Computed values

| crystal | space group | case | method | remark | result | measured |
|---|---|---|---|---|---|---|
| gallium(III) antimonide (GaSb) | - | -4.5% biaxial strain in the (111) plane | PBE | - | E_strained − E_unstrained 45.15 meV per atom; mean in-plane normal stress in the tension-positive convention -5.684 GPa | - |
| As1 Nb1 O4 | P-1 | - | PBEsol | without LO-TO splitting | top zone-centre optical mode 904 cm^-1 | - |
| Co2 Ni1 Ru1 Si8 | Pmmm | +2.4% shear strain between [010] and [100] | PBE | - | DOS near E_F (about ±0.4 eV) 0.346 states/eV per atom | - |
| C2 Cu1 Fe7 | P4/mmm | - | PET-OMat-S (machine-learned potential) | - | cell volume per atom 10.7 Å³/atom | - |
| Hf1 Ni1 Si1 | F-43m | -0.75% biaxial strain in the (001) plane | GW (G₀W₀@PBE) | - | computed bandgap 1.24 eV | - |
| ordered Ga0.5Al0.5As | P-4m2 | - | PET-OMAD-S+D3(BJ) (machine-learned potential) | - | cell volume per atom 22.1 Å³/atom | - |
| Al2 Cu4 Nb1 Ti1 | P4/mmm | - | PBE | - | density ρ 6.649 g/cm^3; average nearest-neighbor distance ⟨d_NN⟩ 2.614 Å; unit-cell edge length a 4.273 Å; c 6.139 Å; mean bond length between the Cu site and its 8 nearest neighbours 2.631 Å | - |
| Fe1 Mo3 N4 | P2/m | -3% uniaxial strain along [010] | MACE-MPA-0 (machine-learned potential) | - | cell volume per atom 9.4 Å³/atom | - |
| In2GaN3 | P3m1 | - | SevenNet-l3i5 (machine-learned potential) | - | cell volume per atom 14.6 Å³/atom | - |
| emplectite CuBiS2 | - | +3% uniaxial strain along [100], other dimensions held | PBE | - | computed direct gap E_g,dir 0.570 eV | unstrained CuBiS2 (Pnma): band gap = 1.65 eV (approximate value) |
| In1 O3 Sc1 | R3c | - | PBE | - | formation energy from the elements -2.52 eV per atom | - |
| alpha-trisilicon tetranitride | - | +2% biaxial strain in the (0001) plane, other dimensions held | PBE | - | average nearest-neighbor distance ⟨d_NN⟩ 1.759 Å; min. N–1NN distance 1.752 Å; d_max from N to its first coordination shell 1.779 Å | - |
| elemental iron (Fe) | I4/mmm | -3% biaxial strain in the (100) plane, other dimensions held | PBE | - | average nearest-neighbor distance ⟨d_NN⟩ 2.346 Å; min. Fe–1NN distance 2.346 Å; d_max from Fe to its first coordination shell 2.455 Å | - |
| antifluorite dilithium oxide | - | - | r²SCAN | - | melting point 1576 K | melting point = 1438 °C |
| Al1 Ga2 In1 P4 | P-4m2 | +1.5% uniaxial strain along [001] | PBEsol | - | computed bandgap 1.30 eV | - |
| Ag1 Al1 S1 Se1 | R3m | +1.5% biaxial strain in the (0001) plane | revPBE+D3(BJ) | - | E_strained − E_unstrained 1.875 meV per atom; mean in-plane normal stress in the tension-positive convention 0.904 GPa | - |
| Br6 Cs3 Lu1 | Fm-3m | at 1 GPa | r²SCAN | - | electron effective mass m* 0.38 m0 | - |
| MgZnSSe | Pmm2 | - | PBE | - | cell volume per atom 23.4 Å³/atom | - |
| Bi1 Hf2 Li1 O6 | P4/mmm | - | r²SCAN | - | cell volume per atom 13.5 Å³/atom | - |
| CV2 | P-3m1 | +2.25% biaxial strain in the (0001) plane | PBE | - | lowest q = 0 optical phonon frequency ν_opt (minus sign if imaginary) 204.5 cm^-1 | - |
| molybdenum(IV) telluride (MoTe2) | - | sheet, +3% biaxial strain in its plane | PBE | - | E_strained − E_unstrained 21.25 meV per atom; average in-plane stress (tensile positive) 2.855 N/m | - |
| Ge6 Mo2 Nb1 | C222 | - | PBE | - | cell volume per atom 15.7 Å³/atom | - |
| Re1 Ta1 Te4 | P-6m2 | - | rev-vdW-DF2 | - | cell volume per atom 26.1 Å³/atom | - |
| In3PAs2 | P3m1 | +3% biaxial strain in the (0001) plane, other dimensions held | GFN1-xTB (tight binding) | - | E_strained − E_unstrained 18.63 meV per atom; mean in-plane normal stress in the tension-positive convention 3.380 GPa | - |